Computed values

| Compound | Space group | Method | Result |
|---|---|---|---|
| Cs$_2$InAs | Amm2 | r2SCAN+rVV10 | centroid of the occupied As 4s PDOS (E$_{VBM}$ = 0) -9.83 eV; number of 4p electrons per arsenic atom in filled states 4.1; centroid of the occupied As 4p PDOS (E$_{VBM}$ = 0) -1.51 eV |
| CdAlSbPo | R3m | r2SCAN+rVV10 | centroid of the occupied Sb 5p PDOS (E$_{VBM}$ = 0) -2.44 eV; number of 6p electrons per polonium atom in filled states 4.8; centroid of the occupied Po 6p PDOS (E$_{VBM}$ = 0) -2.32 eV |
| UHBr2 | P63/mmc | r2SCAN+rVV10 | centroid of the occupied Br 4p PDOS (E$_{VBM}$ = 0) -4.60 eV |
| HgSn2Br6 | C2/m | r2SCAN+rVV10 | centroid of the occupied Br 4p PDOS (E$_{VBM}$ = 0) -2.10 eV |
| LaCuSe2 | P3m1 | r2SCAN+rVV10 | centroid of the occupied Se 4p PDOS (E$_{VBM}$ = 0) -2.64 eV |
| Na3GeTe3 | P21/c | r2SCAN+rVV10 | centroid of the occupied Te 5p PDOS (E$_{VBM}$ = 0) -1.38 eV |
| K3Sc2CrSe6 | C2/m | r2SCAN+rVV10 | centroid of the occupied Se 4p PDOS (E$_{VBM}$ = 0) -2.13 eV |
| LaSi$_2$P$_6$ | Cmc2$_1$ | DFT (r2SCAN) | centroid of the occupied P 3p PDOS (E$_{VBM}$ = 0) -3.46 eV |
| LiGeVTe$_3$ | P2$_1$/m | r2SCAN+rVV10 | centroid of the occupied Te 5s PDOS (E$_{VBM}$ = 0) -11.22 eV; number of 5p electrons per tellurium atom in filled states 4.5; centroid of the occupied Te 5p PDOS (E$_{VBM}$ = 0) -2.74 eV |
| K$_2$CaGeCl$_6$ | R3 | r2SCAN+rVV10 | centroid of the occupied Cl 3p PDOS (E$_{VBM}$ = 0) -2.18 eV |
| K$_2$BeSnSe$_4$ | I-4 | r2SCAN+rVV10 | centroid of the occupied Se 4p PDOS (E$_{VBM}$ = 0) -1.86 eV |
| KGdMgSe$_3$ | Cmcm | r2SCAN+rVV10 | centroid of the occupied Se 4p PDOS (E$_{VBM}$ = 0) -1.50 eV |